First-principles data

[DFT (PBE)] Au7Ag3Sn2Bi3 [#156]: density of states within about 0.4 eV of the Fermi level = 0.358 states/eV per atom
[AM05] W3Mo5N8 [#25], ordered, space group Pmm2, 44% unlike pairs: density of states within about 0.4 eV of the Fermi level = 0.381 states/eV per atom
[DFT (PBEsol)] trivanadium tetrasulfide (V3S4) [#12], spin-restricted: density of states within about 0.4 eV of the Fermi level = 0.844 states/eV per atom
[LAK] Pt8GeSi7 [#8], (010) biaxial strain, ε∥ = +1%, ε⊥ = 0: density of states within about 0.4 eV of the Fermi level = 0.249 states/eV per atom
[DFT (PBEsol)] ReTiMo2Te8 [#25], +2.25% shear, axes [100] and [010]: density of states within about 0.4 eV of the Fermi level = 0.584 states/eV per atom
[DFT (PBEsol)] GaIn2P3 [#63]: density of states within about 0.4 eV of the Fermi level = 0.405 states/eV per atom
[DFT (PBEsol)] HfW2Mo3N6 [#164], under biaxial strain of +1.5% in the (11-20) plane: density of states within about 0.4 eV of the Fermi level = 0.412 states/eV per atom, energy relative to the unstrained cell = 10.35 meV/atom, mean in-plane stress, positive in tension = 10.94 GPa
[DFT (r2SCAN)] WMo3N4 [P63mc], at 7.5 GPa: density of states within about 0.4 eV of the Fermi level = 0.364 states/eV per atom
[DFT (PBE)] SiGe [Fm-3m] (remark: doubtful): density of states within about 0.4 eV of the Fermi level = 0.513 states/eV per atom
[AM05] G-phase Ti6Ni16Ge7: density of states within about 0.4 eV of the Fermi level = 0.715 states/eV per atom
[DFT (r2SCAN)] W2Mo2Ge3Si5 [#38]: density of states within about 0.4 eV of the Fermi level = 0.127 states/eV per atom
[DFT (PBEsol)] HfMo2N3 [C2/m], +1.6% biaxial strain in the (010) plane: density of states within about 0.4 eV of the Fermi level = 0.362 states/eV per atom, energy relative to the unstrained cell = 11.20 meV/atom, mean in-plane stress, positive in tension = 10.48 GPa